Computed values

- Ru(EtCp)(dmpd)-exposed amorphous Al₂O₃ (7.2 OH·nm⁻²) carrying O-Ru(EtCp)* from reaction with O-H*, with Hdmpd released, reaction Ru(EtCp)* + H2 → RuH* + EtCpH, 1.11 nm² cell: ωB97M-V//r2SCAN+rVV10 (remark: not checked against measurements; from a constrained structure, not a true saddle; one patch of a glass that a learned potential made; the reference surface relaxed to a lower form; the slab has a lower form) E_TS − E(separated reactants) 0.70 eV
- clean TiN (100) facet, reaction Mo(CO)6 → Mo(CO)5* + CO* at a full inhibitor layer of butyltrihydroxysilane (bound by Si(nBu)(OH)3 → SiC4H11O3* + ½ H2; 5.6 per nm²), 1.78 nm² cell: rev-vdW-DF2//r2SCAN+rVV10 (remark: not checked against measurements; a structure isn't fully relaxed; a surface atom is drawn up, over an unknown barrier; from a constrained structure, not a true saddle; its electronic state is in doubt) E_TS − E(separated reactants) 9.85 eV, barrier height measured from the adsorbed state 10.11 eV, transition-state destabilization by the inhibitor (positive if raised), inhibited minus uninhibited surface at their respective best sites 10.42 eV
- bare tungsten(110), reaction [C6H5N]H* + Ta(NtBu)(NMe2)3 → [C6H5N]Ta(NtBu)(NMe2)2* + HNMe2 (Ta(NtBu)(NMe2)3 = (tert-butylimido)tris(dimethylamido)tantalum) at a full inhibitor layer of aniline (bound by aniline → C6H6N* + ½ H2; 2.7 per nm²), less one molecule per cell,, 1.48 nm² cell: optB88-vdW//r2SCAN+rVV10 (remark: not checked against measurements; from a constrained structure, not a true saddle; its electronic state is in doubt) E_TS − E(separated reactants) -0.54 eV, barrier height measured from the adsorbed state 0.77 eV
- bare copper(111), reaction Hf(NMe2)4 → C8H23HfN4* + H* (by C-H scission; Hf(NMe2)4 = tetrakis(dimethylamido)hafnium) at a full inhibitor layer of octylphosphonic acid (bound by OctPO3H2 → PC8H18O3* + ½ H2; 5.4 per nm²), 1.48 nm² cell: r2SCAN+rVV10 (remark: not checked against measurements; a structure isn't fully relaxed; a surface atom is drawn up, over an unknown barrier; from a constrained structure, not a true saddle; its electronic state is in doubt; the inhibitors move aside, over an unknown barrier) E_TS − E(separated reactants) 5.00 eV, barrier height measured from the adsorbed state 5.55 eV
- bare ruthenium(0001), reaction [C3H4F3S]* + HfCl4 → Cl* + [C3H4F3S]HfCl3 at a full inhibitor layer of CF3C2H4SH (bound by CF3C2H4SH → C3H4SF3* + ½ H2; 5.7 per nm²), less one molecule per cell,, 1.57 nm² cell: r2SCAN+rVV10 (remark: not checked against measurements; from a constrained structure, not a true saddle; the products lie above the transition state; the reference layer relaxed to a lower form; the top may be a constrained point on the way into the layer) E_TS − E(separated reactants) 0.10 eV
- amorphous HfO₂ film surface with an areal OH density of 6.7/nm², reaction [C5H7O2]* + HfCpCl3 → Cl* + [C5H7O2]Hf(C5H5)Cl2* (HfCpCl3 = trichloro(cyclopentadienyl)hafnium) at a full inhibitor layer of acetylacetone (enol) (bound by Hacac + OH* → C5H7O2* + H2O; 3.3 per nm²), 1.19 nm² cell: HSE06-D3(BJ)//r2SCAN+rVV10 (remark: not checked against measurements; from a constrained structure, not a true saddle; one patch of a glass that a learned potential made; the true top may be higher) E_TS − E(separated reactants) 0.78 eV
- dried amorphous SiO2, with strained, exposed Si and 1.4 free OH per nm², reaction [C2H6N]* + Ru(tmm)(CO)3 → [C2H6N]Ru(tmm)(CO)2* + CO (Ru(tmm)(CO)3 = tricarbonyl(trimethylenemethane)ruthenium) at a full inhibitor layer of (dimethylamino)trimethylsilane (bound by SiMe3(NMe2) → SiC3H9* + C2H6N*; 0.7 per nm²), 1.45 nm² cell: optB88-vdW//r2SCAN+rVV10 (remark: not checked against measurements; an unconfirmed saddle; one patch of a glass that a learned potential made; the slab has a lower form) E_TS − E(separated reactants) 1.35 eV, barrier height measured from the adsorbed state 2.29 eV
- bare Pt(111), reaction Ru(tmm)(CO)3 → Ru(tmm)(CO)2* + CO* (Ru(tmm)(CO)3 = tricarbonyl(trimethylenemethane)ruthenium) at a full inhibitor layer of pyridine (bound by pyridine → C5H4N* + ½ H2; 4.2 per nm²), 1.67 nm² cell: optB88-vdW//r2SCAN+rVV10 (remark: not checked against measurements; an unconfirmed saddle) E_TS − E(separated reactants) 1.23 eV, barrier height measured from the adsorbed state 1.85 eV, transition-state destabilization by the inhibitor (positive if raised), inhibited minus uninhibited surface at their respective best sites 4.26 eV
- hydroxylated wurtzite ZnO(0001), with 5.6 bridging OH per nm², reaction MoO2Cl2 → MoO2Cl* + Cl* at a full inhibitor layer of (dimethylamino)trimethylsilane (bound by SiMe3(NMe2) + H* → SiC3H9* + C2H7N; 2.8 per nm²), 1.44 nm² cell: rev-vdW-DF2//r2SCAN+rVV10 (remark: not checked against measurements; the polar slab has an unscreened field; the top may be a constrained point on the way into the layer) E_TS − E(separated reactants) 0.60 eV, transition-state destabilization by the inhibitor (positive if raised), inhibited minus uninhibited surface at their respective best sites 3.55 eV
- bare molybdenum(110), reaction Ta(NtBu)(NMe2)3 → Ta(NtBu)(NMe2)2* + NMe2* (Ta(NtBu)(NMe2)3 = (tert-butylimido)tris(dimethylamido)tantalum) at a full inhibitor layer of aniline (bound by aniline → C6H6N* + ½ H2; 2.6 per nm²), less one molecule per cell,, 1.54 nm² cell: r2SCAN+rVV10 (remark: not checked against measurements; from a constrained structure, not a true saddle) E_TS − E(separated reactants) -0.72 eV, transition-state destabilization by the inhibitor (positive if raised), inhibited minus uninhibited surface at their respective best sites 3.17 eV
- amorphous Si₃N₄ surface with 4.3 NH₂ nm⁻² and 4.3 NH nm⁻², reaction [C8H18O3P]* + Mo(CO)6 → [C8H18O3P]Mo(CO)5* + CO at a full inhibitor layer of octylphosphonic acid (bound by OctPO3H2 + NH2* → PC8H18O3* + NH3; 4.3 per nm²), 1.16 nm² cell: optB88-vdW//r2SCAN+rVV10 (remark: not checked against measurements; from a constrained structure, not a true saddle; its edge-sharing tetrahedra may be unusually reactive; one patch of a glass that a learned potential made; the slab has a lower form) E_TS − E(separated reactants) 3.94 eV, barrier height measured from the adsorbed state 4.57 eV
- Si(110) surface with each topmost Si atom capped by one hydrogen atom, reaction Si-H* + Hf(NEtMe)4 → Si-Hf(NEtMe)3* + HNEtMe (Hf(NEtMe)4 = tetrakis(ethylmethylamido)hafnium), 1.25 nm² cell: rev-vdW-DF2//r2SCAN+rVV10 (remark: r2SCAN+rVV10 missed its lab check on barriers; a higher saddle may lie on the way) E_TS − E(separated reactants) -0.01 eV